compound, system, functional, remark, Rh 3d5/2 XPS peak position on a Fermi-referenced binding-energy scale calibrated with one measured line [eV], Rh 3d5/2 binding energy shift relative to the substrate peak [eV], "Rh 3d5/2 XPS shift due to initial-state effects, measured from the substrate's own peak [eV]", final-state (screening) contribution to the Rh 3d5/2 binding energy shift from the substrate line [eV]
pristine rhodium (111) substrate, "surface Rh atom (bonded to 9 Rh, and to S of the adsorbate; 0.1 Å above the adsorbate-free surface's top heavy atom; one of 2 alike) beside reacted BuSH (split into C4H9S (on Rh) and H (on Rh)), adsorbed at an areal density of 1.01/nm²", r2SCAN ΔSCF on r2SCAN+rVV10 geometries, "its lab check passed, but had no case like this; other products may be lower", 307.03, -0.19, -0.32, 0.13